First-principles data

We ran r2SCAN with semicore states on an O atom (bonded to 3 Ga at 1.84 to 2.06 Å) in amorphous ternary oxide containing gallium and zinc in a mole ratio of 5 to 1 (non-defective cell, melt-quench realization 3) (remark: such values missed their lab check; a learned potential made the glass) and found that its ¹⁷O QCC (C_Q) is 5.01 MHz. When an O atom (bonded to 3 Ga; 3.57 Å from the defect) at interstitial H (charge -1; as a hydroxyl; nearest metals Zn at 2.4 Å, Zn at 2.5 Å, Ga at 2.6 Å, Zn at 2.7 Å and Ga at 2.9 Å) in amorphous Ga-Zn oxide (Ga:Zn = 1:1) is calculated with r2SCAN (remark: such values missed their lab check; a learned potential made the glass; metals trap two of the electrons), the ¹⁷O QCC (C_Q) is 5.61 MHz and the quadrupolar asymmetry parameter ηQ is 0.53. We ran r2SCAN on an O atom (bonded to 4 In; 3.72 Å from the defect) at interstitial H (charge +1; as a hydroxyl; nearest metals In at 2.4 Å, In at 2.6 Å, Ga at 2.8 Å, In at 2.8 Å and In at 3.0 Å) in amorphous ternary oxide containing indium and gallium in a mole ratio of 3 to 1 (remark: such values missed their lab check; a learned potential made the glass; includes a lasting rearrangement of the glass; the sign means little, as η is near 1) and found that its ¹⁷O QCC (C_Q) is 1.81 MHz and its quadrupolar asymmetry parameter ηQ is 0.97. When an O atom (bonded to 1 Ga and 2 Zn; 3.34 Å from the defect) at an O vacancy (charge 0; the missing O was bonded to 1 Ga and 2 Zn; nearest metals Zn at 1.3 Å, Ga at 1.6 Å, Zn at 1.7 Å, Zn at 3.4 Å and Ga at 3.5 Å) in amorphous ternary oxide containing gallium and zinc in a mole ratio of 1 to 2 is calculated with r2SCAN (remark: such values missed their lab check; a learned potential made the glass), the ¹⁷O QCC (C_Q) is 5.22 MHz and the quadrupolar asymmetry parameter ηQ is 0.17. We ran r2SCAN on an O atom (bonded to 1 Ga and 3 Zn; 3.01 Å from the defect) at an O vacancy holding one H (charge +1; as H on metal; the missing O was bonded to 4 Zn; nearest metals Zn at 1.8 Å, Zn at 2.1 Å, Zn at 2.7 Å, Zn at 2.8 Å and Ga at 3.5 Å) in non-crystalline In–Ga–Zn oxide with [In]:[Ga]:[Zn] = 1:3:6 (remark: such values missed their lab check; a learned potential made the glass) and found that its ¹⁷O QCC (C_Q) is 4.14 MHz and its quadrupolar asymmetry parameter ηQ is 0.33. We ran HSE06 on r2SCAN geometries on an O atom (bonded to 3 In; 3.56 Å from the defect) at an O vacancy (charge 0; the missing O was bonded to 2 In and 1 Ga; nearest metals Ga at 1.5 Å, In at 1.9 Å, In at 2.4 Å, In at 3.2 Å and Ga at 3.3 Å) in amorphous ternary oxide containing indium and gallium in a mole ratio of 2 to 1 (remark: such values missed their lab check; a learned potential made the glass) and found that its ¹⁷O QCC (C_Q) is 6.56 MHz. When an O atom (neighbours Zn at 1.87 Å (which has 3 O), Zn at 2.06 Å (4 O), In at 2.23 Å (5 O), In at 2.30 Å (5 O); 3.11 Å from the defect) at an O vacancy (charge +2; the missing O was bonded to 2 In and 2 Zn; nearest metals Zn at 2.3 Å, In at 2.3 Å, In at 2.4 Å, Zn at 2.9 Å and Zn at 3.2 Å) in non-crystalline In–Ga–Zn oxide with [In]:[Ga]:[Zn] = 1:1:2 is calculated with HSE06 on r2SCAN geometries (remark: such values missed their lab check; a learned potential made the glass; includes a lasting rearrangement of the glass), the ¹⁷O QCC (C_Q) is -2.58 MHz and the quadrupolar asymmetry parameter ηQ is 0.34. When an O atom (bonded to 1 In and 2 Ga; 3.62 Å from the defect) at an O vacancy (charge +2; the missing O was bonded to 1 In, 1 Ga and 1 Zn; nearest metals Zn at 2.4 Å, Ga at 2.8 Å, In at 2.9 Å, Ga at 3.1 Å and Ga at 3.2 Å) in non-crystalline In–Ga–Zn oxide with [In]:[Ga]:[Zn] = 1:2:1 is calculated with LAK on r2SCAN geometries (remark: such values missed their lab check; a learned potential made the glass), the ¹⁷O QCC (C_Q) is 4.73 MHz.